Task: estimate the PBEsol on HSE06 geometries result for interstitial H (charge -1; 4.7 Å into the GaN from the interface at the N face (000-1) of GaN; nearest its centre are H at 0.0 Å, Ga at 1.8 Å and Ga at 1.8 Å) in a stack of Si₃N₄ on polar-face GaN (remark: atoms' shifts narrowly missed their lab check; one small model of the interface).
Answer: defect-induced ΔE_B(Ga 2p) (initial state, averaged over 2 atoms 2.7 Å from the defect center) -0.33 eV, initial-state Ga 2p binding energy shift due to the defect, for a single atom 3.7 Å from the defect centre -0.40 eV, defect-induced Ga 2p XPS binding energy shift in the initial-state approximation for the one atom of the lower-valued of 2 types located 3.8 Å from the center of the defect -0.45 eV and change in Ga 2p binding energy on introducing the defect (initial-state model, 2-atom average for the higher-valued of 2 kinds of site 3.8 Å from the defect centre) -0.38 eV